Simulation summary

Q: What does HSE06 on r2SCAN geometries give for an O atom (bonded to 2 In and 1 Ga; to 3 In and 1 Ga without the defect; 3.30 Å from the defect) at an O vacancy holding two H (charge +2; as one H on metal and a hydroxyl; the missing O was bonded to 2 In, 1 Ga and 1 Zn; nearest metals Zn at 2.0 Å, Ga at 2.1 Å, In at 2.6 Å, In at 2.7 Å and Ga at 3.3 Å) in amorphous InGaZnO4 of low density (4.75 g/cm³) (remark: such values missed their lab check; a learned potential made the glass)?
A: The C_Q(¹⁷O) is 2.42 MHz.